Simulation summary

Q: What does PBEsol+DMFT give for RuAl3 (Cmcm, No. 63) (in the unit cell of NiAl3)?
A: The largest lasting moment of a d shell in the paramagnet is 0.060 μB, the largest instantaneous moment of a d shell is 1.321 μB and the mass enhancement of the quasiparticles is 1.065.

Q: What does PBEsol+DMFT give for Co3RhFe2Ga2 (Fmmm, No. 69)?
A: The largest lasting moment of a d shell in the paramagnet is 2.622 μB and the largest instantaneous moment of a d shell is 2.815 μB.

Q: What does PBEsol+DMFT give for MnGa2S4 (I-4) (-1.5% biaxial strain in the (001) plane)?
A: The largest lasting moment of a d shell in the paramagnet is 4.775 μB and the largest instantaneous moment of a d shell is 4.799 μB.

Task: estimate the PBEsol+DMFT result for Ti2CoPb (F-43m, No. 216) (in the unit cell of Ti2CoAl).
Answer: largest lasting moment of a d shell in the paramagnet 1.189 μB and largest instantaneous moment of a d shell 1.963 μB